Simulation summary

| crystal | case | functional | remark | result |
|---|---|---|---|---|
| amorphous Zr2Al2O7 | reaction Al-O + H2 → Al-H + H-O of one molecule with one Al-O bond, at one 2.08 Å bond picked as typical, with the attacked Al bonded to 5 O, and the leaving O to 2 Al and 2 Zr at angles of 91°, 94° and 109° to the bond, in the product | r2SCAN+rVV10 | a learned potential made the glass; other bonds change too | Bader charge of the attacked Al 2.47 e; Bader charge of the leaving O -1.39 e; Bader charge of the molecule's attacking H -0.62 e; Bader charge of the transferred H 0.59 e |
| Sn_B-doped cubic BN (F-43m) at 1.56% B-site occupancy (1.3×10^21 cm^-3) | periodically repeated neutral dopants, lattice constants fixed at the undoped r2SCAN values, no SOC | HSE06 on r2SCAN geometries | not checked against measurements | number of free electrons per dopant 1; calculated band gap of the undoped host 5.786 eV |